| compound | space group | method | result |
|---|---|---|---|
| tetragonal SnCo13La6 | I4/mcm | DFT (r2SCAN) | average La Bader charge 1.06 e; average Co Bader charge -0.33 e; average Sn Bader charge -2.02 e |
| hexagonal Sr3Ba2As3 | P63/mcm | r2SCAN+rVV10 | Sr NQCC (absolute value) 56.2 MHz; highest Sr NQR frequency 9.05 MHz; electric field gradient V_zz at As 5.41 ×10²¹ V/m²; asymmetry parameter η of the As EFG tensor 0.80; As NQCC (absolute value) 40.7 MHz; highest As NQR frequency 22.4 MHz |
| triclinic Sn2PbBaCl8 | P-1 | r2SCAN+rVV10 | average Ba Bader charge 1.63 e; average Pb Bader charge 1.36 e; average Sn Bader charge 1.34 e; average Cl Bader charge -0.71 e |
| rhombohedral Au2PtPd2 | R-3m | hybrid DFT (HSE06) | calculated energy band gap 0.0 eV |
| trigonal MgCeTeO6 | P-31c | DFT (r2SCAN) | nearest-neighbour bond length d(Te–O) 1.93 Å; nearest-neighbour bond length d(Mg–O) 2.07 Å; nearest-neighbour bond length d(Ce–O) 2.28 Å |
| monoclinic BiPtMg3 | P21/m | DFT (r2SCAN) | single-crystal elastic constant C46 -4.4 GPa |
| marcasite FeS2 | - | DFT (r2SCAN) | electric field gradient V_zz at Fe -2.54 ×10²¹ V/m²; asymmetry parameter η of the Fe EFG tensor 0.81; electric field gradient V_zz at S 16.1 ×10²¹ V/m²; asymmetry parameter η of the S EFG tensor 0.21; S NQCC (absolute value) 27.0 MHz; highest S NQR frequency 13.6 MHz |
| La3Pd8In | R3m | DFT (r2SCAN) | ρ 9.77 g/cm³ |
| tetragonal BiY5Te4 | I4/mmm | r2SCAN+rVV10 | absorption cross section per unit volume of a small sphere in water from 400 to 700 nm 18 μm²/μm³; absorption cross section per unit volume of a small sphere in water from 700 to 1350 nm 21 μm²/μm³ |
| Au2PuBr6 | C2/c | r2SCAN+rVV10 | highest spin moment in any atom-centred sphere 4.12 μB |
| tetragonal Bi4Pd15Fe | P4/mmm | DFT (r2SCAN) | magnetization 0.14 T; spin polarization at E_F -22 % |
| monoclinic IrYb2Ge2 | C2/m | DFT (r2SCAN) | single-crystal elastic constant C46 15.2 GPa |